- Cu4P6N12O (space group I-43m): DFT-PBEsol volume per atom 11.0 Å3/atom
- TiRu6Si5 (space group Cmmm): DFT-HSE06 volume per atom 12.5 Å3/atom
- TiRh7 (space group Fm-3m), +2% biaxial strain in the (110) plane: SevenNet-l3i5 (machine-learned potential) volume per atom 14.6 Å3/atom
- KZnCdBO3Cl2 (space group R3), at 0.5 GPa: PET-MAD-S 1.6 (machine-learned potential) volume per atom 22.1 Å3/atom
- MoCo3SiGe3 (space group P1), at 5 GPa: BEEF-vdW volume per atom 12.9 Å3/atom
- TaTiNb5Pd (space group Immm), -2.4% uniaxial strain along [100]: DFT-PBEsol volume per atom 16.8 Å3/atom
- GaAlPSb (space group P-4m2): PET-OMAD-S (machine-learned potential) volume per atom 24.2 Å3/atom
- La6IrO12 (space group R-3), +2% biaxial strain in the (0001) plane: DFT-r2SCAN volume per atom 16.4 Å3/atom